Compound; Case; Functional; Remark; Log10 of the equilibrium fractional coverage by the intact molecule, ignoring reactions (250 °C)
methylated a-SiO2 (SiOCH model) with 2.8 Si-CH3 and 1.4 OH per nm²; ethanethiol adsorbed, supercell area 1.45 nm², p_gas = 10 Pa; transition-state theory on optB88-vdW//r2SCAN+rVV10; "not checked against measurements; one patch of a glass that a learned potential made; the slab may have a lower form"; -5.2